formula, symmetry, case, theory, result
Mg2AgInS4 (magnesium silver indium sulfide), I-42m, -, r²SCAN, lowest optical phonon at the zone centre (negative if imaginary) 57.79 cm⁻¹; mean electronic relative permittivity 4.823; long-wavelength refractive index (mean over directions) 2.196; birefringence (extraordinary less ordinary index) -0.031
LiRhS2 (lithium rhodium sulfide), P-3m1, -, PET-MAD-S 1.6 (machine-learned potential), lowest optical phonon at the zone centre (negative if imaginary) 195.9 cm⁻¹
YZr4O9 (yttrium zirconium oxide), P1, pressurized to 2.5 GPa, r²SCAN, lowest optical phonon at the zone centre (negative if imaginary) 99.72 cm⁻¹
ScCuSi (scandium copper silicide), P63/mmc, -1.6% equibiaxial strain in (0001), GGA-PBEsol, lowest optical phonon at the zone centre (negative if imaginary) -149.2 cm⁻¹
MgBeGe2P4, I-4, "ε_biax = +2% in the (110) plane, all other strains zero", PET-OMAD-S (machine-learned potential), lowest optical phonon at the zone centre (negative if imaginary) 114.7 cm⁻¹
SnBi2Se2Te2, R3m, -, r²SCAN+rVV10, lowest optical phonon at the zone centre (negative if imaginary) 28.91 cm⁻¹
intermetallic Li3CeBi2, P-3m1, +0.75% equibiaxial strain in (10-10), r²SCAN, lowest optical phonon at the zone centre (negative if imaginary) 62.79 cm⁻¹
Si3C, P-3m1, -, PET-OMAD-S (machine-learned potential), lowest optical phonon at the zone centre (negative if imaginary) 101.6 cm⁻¹